Calculated properties

crystal & space group & system & theory & remark & ΔE$_{sub}$ [eV] \\
\hline
ScO2 & C2/m & Zr substituting for Sc, 1 in 8 & PBEsol & - & 0.83 \\
W$_4$C$_3$ & I4/mmm & P dopant on a C site (P$_\text{C}$) (site 2 of 2), 1 in 15 & PBEsol & - & 1.72 \\
Sr$_2$FeNbO$_6$ & Fm$\bar{3}$m & Ni dopant on a Fe site (Ni$_\text{Fe}$), 1 in 4 & PBEsol & not the ground state & 0.99 \\
LiMoS$_2$ & P$\bar{1}$ & Se dopant on a S site (Se$_\text{S}$) (site 3 of 4), 1 in 24 & LDA & doubtful: it includes the strain energy of another functional's geometry & 0.72 \\
perovskite YGaO$_3$ & Pnma & Sc dopant on an Y site (Sc$_\text{Y}$), 1 in 8 & PBEsol & - & 0.66 \\
rock-salt SnTe & Fm-3m & Ni substituting for Sn, 1 in 16 & MACE-MPA-0 (machine-learned potential) & - & 0.96 \\
AcScO$_3$ & Imma & Sr dopant on an Ac site (Sr$_\text{Ac}$), 1 in 8 & PET-OMat-S (machine-learned potential) & - & 2.41 \\
Sn4S6SeTe & Cm & Ga substituting for Sn (next to 5 S and 1 Te), 1 in 8 & HSE06 & doubtful: it includes the strain energy of another functional's geometry & 0.62 \\
La5Ir2Sn & Fmmm & Pb substituting for Sn, 1 in 4 & vdW-DF-cx & doubtful: it includes the strain energy of another functional's geometry & 0.41 \\
Rb2LiCdF6 & Fm-3m & K substituting for Li, 1 in 4 & LDA & doubtful: it includes the strain energy of another functional's geometry & 1.84 \\
bcc W & - & Y substitutional (Y$_\text{W}$), 1 in 32 & PET-OMAD-S (machine-learned potential) & - & 2.08 \\
CaCdC$_2$O$_6$ & R$\bar{3}$ & Ag dopant on a Ca site (Ag$_\text{Ca}$), 1 in 4 & PBEsol & - & 7.69 \\